r²SCAN+rVV10 predicts that the reaction WF6 → WF5* + F* (dissociative adsorption) on bare MgO(100) (1.41 nm² cell) has a d(W–O) at the TS (bond formed) of 1.75 Å, a d(F–Mg) at the TS (bond formed) of 2.95 Å, a transition-state interatomic distance of the W–F bond broken in the reaction of 2.02 Å and a lower bound on the TS imaginary frequency of 110 cm⁻¹.